Calculated properties

Q: What does r²SCAN+U and HSE06 give for GeVMoO6 [Pc]?
A: The maximum longitudinal piezoelectric stress coefficient is 1.53 C/m2, the maximum longitudinal piezoelectric strain coefficient is 3.8 pC/N, the largest shear component of the piezoelectric strain tensor is 6.2 pC/N, the hydrostatic charge coefficient dh (absolute value) is 2.8 pC/N, the highest longitudinal piezoelectric coefficient g is 15.3 mV m/N and the highest electromechanical coupling constant K² (thickness mode) is 2.1 %.

Q: What does r²SCAN+rVV10 and r²SCAN give for In5As3S3 [Pmm2]?
A: The maximum longitudinal piezoelectric stress coefficient is 0.22 C/m2, the maximum longitudinal piezoelectric strain coefficient is 7.7 pC/N, the largest shear component of the piezoelectric strain tensor is 19.5 pC/N, the hydrostatic charge coefficient dh (absolute value) is 0.3 pC/N, the highest longitudinal piezoelectric coefficient g is 76.5 mV m/N and the highest electromechanical coupling constant K² (thickness mode) is 0.7 %.

Task: estimate the r²SCAN+rVV10 and r²SCAN result for ZnIn2Se3S [P1, no. 1].
Answer: maximum longitudinal piezoelectric stress coefficient 0.29 C/m2, maximum longitudinal piezoelectric strain coefficient 5.3 pC/N, largest shear component of the piezoelectric strain tensor 9.1 pC/N, hydrostatic charge coefficient dh (absolute value) 0.2 pC/N, highest longitudinal piezoelectric coefficient g 58.5 mV m/N and highest electromechanical coupling constant K² (thickness mode) 1.2 %

Task: estimate the r²SCAN+rVV10 and r²SCAN result for C2H9Ag2N2S3Sb [Pc, no. 7].
Answer: maximum longitudinal piezoelectric stress coefficient 0.36 C/m2, maximum longitudinal piezoelectric strain coefficient 11.9 pC/N, largest shear component of the piezoelectric strain tensor 12.8 pC/N, hydrostatic charge coefficient dh (absolute value) 9.4 pC/N, highest longitudinal piezoelectric coefficient g 137 mV m/N and highest electromechanical coupling constant K² (thickness mode) 4.0 %

Task: estimate the r²SCAN+rVV10 and r²SCAN result for AgGaGeSe4 [I-4, no. 82].
Answer: maximum longitudinal piezoelectric stress coefficient 0.14 C/m2, maximum longitudinal piezoelectric strain coefficient 2.5 pC/N, largest shear component of the piezoelectric strain tensor 4.6 pC/N, hydrostatic charge coefficient dh (absolute value) 0.0 pC/N, highest longitudinal piezoelectric coefficient g 26.7 mV m/N and highest electromechanical coupling constant K² (thickness mode) 0.3 %

Q: What does r²SCAN+U and HSE06 give for Ag2NiVS4 [P-42m, no. 111]?
A: The maximum longitudinal piezoelectric stress coefficient is 0.04 C/m2, the maximum longitudinal piezoelectric strain coefficient is 2.0 pC/N, the largest shear component of the piezoelectric strain tensor is 4.6 pC/N, the hydrostatic charge coefficient dh (absolute value) is 0.0 pC/N, the highest longitudinal piezoelectric coefficient g is 37.5 mV m/N and the highest electromechanical coupling constant K² (thickness mode) is 0.1 %.

Task: estimate the r²SCAN+rVV10 and r²SCAN result for BaAu2SiSe3S [P1, no. 1].
Answer: maximum longitudinal piezoelectric stress coefficient 0.29 C/m2, hydrostatic charge coefficient dh (absolute value) 4.8 pC/N, highest longitudinal piezoelectric coefficient g 112 mV m/N, highest electromechanical coupling constant K² (thickness mode) 1.2 %, largest thin-film piezoelectric coefficient e31,f 0.40 C/m2 and largest piezoelectric energy harvesting (PEH) figure of merit 1.2 GPa

Task: estimate the r²SCAN+U and HSE06 result for AgFe(SeO3)2 [Pna21, no. 33].
Answer: maximum longitudinal piezoelectric stress coefficient 0.09 C/m2, maximum longitudinal piezoelectric strain coefficient 2.0 pC/N, largest shear component of the piezoelectric strain tensor 5.0 pC/N, hydrostatic charge coefficient dh (absolute value) 0.6 pC/N, highest longitudinal piezoelectric coefficient g 19.2 mV m/N and highest electromechanical coupling constant K² (thickness mode) 0.1 %

Q: What does DFT-r2SCAN give for ordered BaGe0.5Si1.5O5 [P21, no. 4]?
A: The maximum longitudinal piezoelectric stress coefficient is 0.04 C/m2, the maximum longitudinal piezoelectric strain coefficient is 0.5 pC/N, the largest shear component of the piezoelectric strain tensor is 1.1 pC/N, the hydrostatic charge coefficient dh (absolute value) is 0.2 pC/N, the highest longitudinal piezoelectric coefficient g is 8.3 mV m/N and the highest electromechanical coupling constant K² (thickness mode) is 0.0 %.

Q: What does r²SCAN+U and PBEsol+U give for PdCrSbO6 [P42nm, no. 102]?
A: The maximum longitudinal piezoelectric stress coefficient is 0.08 C/m2, the maximum longitudinal piezoelectric strain coefficient is 0.2 pC/N, the largest shear component of the piezoelectric strain tensor is 0.3 pC/N, the hydrostatic charge coefficient dh (absolute value) is 0.1 pC/N, the highest longitudinal piezoelectric coefficient g is 1.5 mV m/N and the highest electromechanical coupling constant K² (thickness mode) is 0.0 %.

Task: estimate the DFT-r2SCAN result for zinc-blende beryllium polonide.
Answer: maximum longitudinal piezoelectric stress coefficient 0.36 C/m2, maximum longitudinal piezoelectric strain coefficient 4.2 pC/N, largest shear component of the piezoelectric strain tensor 7.3 pC/N, highest longitudinal piezoelectric coefficient g 47.4 mV m/N, highest electromechanical coupling constant K² (thickness mode) 1.4 % and k²_max (thickness-shear mode) 2.6 %

Q: What does r²SCAN+rVV10 and r²SCAN give for ScInS3 [Cmc21, no. 36]?
A: The maximum longitudinal piezoelectric stress coefficient is 0.29 C/m2, the maximum longitudinal piezoelectric strain coefficient is 6.0 pC/N, the largest shear component of the piezoelectric strain tensor is 14.1 pC/N, the hydrostatic charge coefficient dh (absolute value) is 3.3 pC/N, the highest longitudinal piezoelectric coefficient g is 70.0 mV m/N and the highest electromechanical coupling constant K² (thickness mode) is 0.7 %.

Task: estimate the DFT-r2SCAN result for strontium monoaluminate (SrAl2O4) [P63, no. 173].
Answer: maximum longitudinal piezoelectric stress coefficient 0.02 C/m2, maximum longitudinal piezoelectric strain coefficient 0.2 pC/N, largest shear component of the piezoelectric strain tensor 2.1 pC/N, hydrostatic charge coefficient dh (absolute value) 0.0 pC/N, highest longitudinal piezoelectric coefficient g 1.9 mV m/N and highest electromechanical coupling constant K² (thickness mode) 0.0 %

Q: What does r²SCAN+rVV10 and r²SCAN give for barium trisulfide (BaS3) [P21212, no. 18]?
A: The maximum longitudinal piezoelectric stress coefficient is 0.04 C/m2, the maximum longitudinal piezoelectric strain coefficient is 1.3 pC/N, the largest shear component of the piezoelectric strain tensor is 3.7 pC/N, the hydrostatic charge coefficient dh (absolute value) is 0.0 pC/N, the highest longitudinal piezoelectric coefficient g is 12.7 mV m/N and the highest electromechanical coupling constant K² (thickness mode) is 0.0 %.

Q: What does DFT-r2SCAN give for Hf3GeO8 [P-43m, no. 215]?
A: The maximum longitudinal piezoelectric stress coefficient is 0.94 C/m2, the maximum longitudinal piezoelectric strain coefficient is 5.5 pC/N, the largest shear component of the piezoelectric strain tensor is 9.5 pC/N, the hydrostatic charge coefficient dh (absolute value) is 0.0 pC/N, the highest longitudinal piezoelectric coefficient g is 30.2 mV m/N and the highest electromechanical coupling constant K² (thickness mode) is 1.4 %.

Task: estimate the r²SCAN+rVV10 and r²SCAN result for AgInAl4Te8 [C2, no. 5].
Answer: maximum longitudinal piezoelectric stress coefficient 0.12 C/m2, maximum longitudinal piezoelectric strain coefficient 2.4 pC/N, largest shear component of the piezoelectric strain tensor 4.8 pC/N, hydrostatic charge coefficient dh (absolute value) 0.2 pC/N, highest longitudinal piezoelectric coefficient g 26.0 mV m/N and highest electromechanical coupling constant K² (thickness mode) 0.2 %

Q: What does r²SCAN+rVV10 and r²SCAN give for MgBeTe2 [I-42d, no. 122]?
A: The maximum longitudinal piezoelectric stress coefficient is 0.04 C/m2, the maximum longitudinal piezoelectric strain coefficient is 0.7 pC/N, the largest shear component of the piezoelectric strain tensor is 2.8 pC/N, the hydrostatic charge coefficient dh (absolute value) is 0.0 pC/N, the highest longitudinal piezoelectric coefficient g is 10.4 mV m/N and the highest electromechanical coupling constant K² (thickness mode) is 0.0 %.

Q: What does r²SCAN+U and HSE06 give for iron titanium trioxide (FeTiO3) [P1, no. 1]?
A: The maximum longitudinal piezoelectric stress coefficient is 0.46 C/m2, the maximum longitudinal piezoelectric strain coefficient is 2.7 pC/N, the largest shear component of the piezoelectric strain tensor is 4.5 pC/N, the hydrostatic charge coefficient dh (absolute value) is 0.7 pC/N, the highest longitudinal piezoelectric coefficient g is 14.9 mV m/N and the highest electromechanical coupling constant K² (thickness mode) is 0.4 %.

Task: estimate the r²SCAN+rVV10 and r²SCAN result for Mo2Se3S [P3m1].
Answer: maximum longitudinal piezoelectric stress coefficient 0.14 C/m2, maximum longitudinal piezoelectric strain coefficient 2.9 pC/N, largest shear component of the piezoelectric strain tensor 2.1 pC/N, hydrostatic charge coefficient dh (absolute value) 2.8 pC/N, highest longitudinal piezoelectric coefficient g 49.5 mV m/N and highest electromechanical coupling constant K² (thickness mode) 0.7 %

Q: What does r²SCAN+rVV10 and r²SCAN give for ordered Hg0.25Cd0.75Te [P-4m2, no. 115]?
A: The maximum longitudinal piezoelectric stress coefficient is 0.11 C/m2, the maximum longitudinal piezoelectric strain coefficient is 2.8 pC/N, the largest shear component of the piezoelectric strain tensor is 5.0 pC/N, the hydrostatic charge coefficient dh (absolute value) is 0.0 pC/N, the highest longitudinal piezoelectric coefficient g is 24.3 mV m/N and the highest electromechanical coupling constant K² (thickness mode) is 0.1 %.

Q: What does r²SCAN+rVV10 and r²SCAN give for C7H14O2Cl2 [P1, no. 1]?
A: The maximum longitudinal piezoelectric stress coefficient is 0.24 C/m2, the hydrostatic charge coefficient dh (absolute value) is 6.2 pC/N, the highest electromechanical coupling constant K² (thickness mode) is 6.5 %, the largest thin-film piezoelectric coefficient e31,f is 0.11 C/m2 and the largest piezoelectric energy harvesting (PEH) figure of merit is 0.45 GPa.

Q: What does DFT-r2SCAN give for Ga3O3(PO4) [R3m, no. 160]?
A: The maximum longitudinal piezoelectric stress coefficient is 1.06 C/m2, the maximum longitudinal piezoelectric strain coefficient is 6.1 pC/N, the largest shear component of the piezoelectric strain tensor is 11.2 pC/N, the hydrostatic charge coefficient dh (absolute value) is 2.2 pC/N, the highest longitudinal piezoelectric coefficient g is 68.4 mV m/N and the highest electromechanical coupling constant K² (thickness mode) is 4.9 %.

Q: What does DFT-r2SCAN give for Lu2MoO6 [I-42m, no. 121]?
A: The maximum longitudinal piezoelectric stress coefficient is 0.30 C/m2, the maximum longitudinal piezoelectric strain coefficient is 3.2 pC/N, the largest shear component of the piezoelectric strain tensor is 7.7 pC/N, the hydrostatic charge coefficient dh (absolute value) is 0.0 pC/N, the highest longitudinal piezoelectric coefficient g is 31.2 mV m/N and the highest electromechanical coupling constant K² (thickness mode) is 0.4 %.

Task: estimate the DFT-r2SCAN result for rubidium chlorate (RbClO3) [R3m, no. 160].
Answer: maximum longitudinal piezoelectric stress coefficient 0.38 C/m2, maximum longitudinal piezoelectric strain coefficient 23.1 pC/N, largest shear component of the piezoelectric strain tensor 21.4 pC/N, hydrostatic charge coefficient dh (absolute value) 14.0 pC/N, highest longitudinal piezoelectric coefficient g 424 mV m/N and highest electromechanical coupling constant K² (thickness mode) 12.1 %

Q: What does DFT-r2SCAN give for RbSnIO6 [P6322, no. 182]?
A: The maximum longitudinal piezoelectric stress coefficient is 0.00 C/m2, the maximum longitudinal piezoelectric strain coefficient is 0.0 pC/N, the largest shear component of the piezoelectric strain tensor is 1.1 pC/N, the hydrostatic charge coefficient dh (absolute value) is 0.0 pC/N, the highest longitudinal piezoelectric coefficient g is 0.0 mV m/N and the highest electromechanical coupling constant K² (thickness mode) is 0.0 %.

Task: estimate the r²SCAN+rVV10 and r²SCAN result for BaV2F12 [C2].
Answer: maximum longitudinal piezoelectric stress coefficient 0.03 C/m2, hydrostatic charge coefficient dh (absolute value) 0.5 pC/N, highest electromechanical coupling constant K² (thickness mode) 0.1 %, largest thin-film piezoelectric coefficient e31,f 0.11 C/m2 and largest piezoelectric energy harvesting (PEH) figure of merit 0.27 GPa

Q: What does r²SCAN+rVV10 and r²SCAN give for ordered CdTe0.25Se0.75 [R3m, no. 160]?
A: The maximum longitudinal piezoelectric stress coefficient is 0.24 C/m2, the maximum longitudinal piezoelectric strain coefficient is 5.2 pC/N, the largest shear component of the piezoelectric strain tensor is 8.4 pC/N, the hydrostatic charge coefficient dh (absolute value) is 0.5 pC/N, the highest longitudinal piezoelectric coefficient g is 56.3 mV m/N and the highest electromechanical coupling constant K² (thickness mode) is 0.8 %.

Task: estimate the r²SCAN+rVV10 and r²SCAN result for AgIn2SbTe2 [Cmc21, no. 36].
Answer: maximum longitudinal piezoelectric stress coefficient 0.18 C/m2, maximum longitudinal piezoelectric strain coefficient 2.6 pC/N, largest shear component of the piezoelectric strain tensor 8.0 pC/N, hydrostatic charge coefficient dh (absolute value) 3.4 pC/N, highest longitudinal piezoelectric coefficient g 17.5 mV m/N and highest electromechanical coupling constant K² (thickness mode) 0.3 %

Task: estimate the DFT-r2SCAN result for KCd(NO2)3 [R3, no. 146].
Answer: maximum longitudinal piezoelectric stress coefficient 0.29 C/m2, maximum longitudinal piezoelectric strain coefficient 12.4 pC/N, largest shear component of the piezoelectric strain tensor 25.2 pC/N, hydrostatic charge coefficient dh (absolute value) 3.4 pC/N, highest longitudinal piezoelectric coefficient g 168 mV m/N and highest electromechanical coupling constant K² (thickness mode) 2.3 %

Task: estimate the DFT-r2SCAN result for NaNd3GeS7 [P63].
Answer: maximum longitudinal piezoelectric stress coefficient 1.16 C/m2, maximum longitudinal piezoelectric strain coefficient 23.0 pC/N, largest shear component of the piezoelectric strain tensor 26.7 pC/N, hydrostatic charge coefficient dh (absolute value) 2.1 pC/N, highest longitudinal piezoelectric coefficient g 116 mV m/N and highest electromechanical coupling constant K² (thickness mode) 7.8 %

Q: What does DFT-r2SCAN give for LaScGe2O7 [C2, no. 5]?
A: The maximum longitudinal piezoelectric stress coefficient is 1.07 C/m2, the maximum longitudinal piezoelectric strain coefficient is 12.3 pC/N, the largest shear component of the piezoelectric strain tensor is 27.1 pC/N, the hydrostatic charge coefficient dh (absolute value) is 4.4 pC/N, the highest longitudinal piezoelectric coefficient g is 95.5 mV m/N and the highest electromechanical coupling constant K² (thickness mode) is 5.7 %.

Task: estimate the r²SCAN+rVV10 and r²SCAN result for BaAg2SnTeS3 [P1].
Answer: maximum longitudinal piezoelectric stress coefficient 0.78 C/m2, maximum longitudinal piezoelectric strain coefficient 26.0 pC/N, largest shear component of the piezoelectric strain tensor 61.2 pC/N, hydrostatic charge coefficient dh (absolute value) 15.8 pC/N, highest longitudinal piezoelectric coefficient g 154 mV m/N and highest electromechanical coupling constant K² (thickness mode) 6.6 %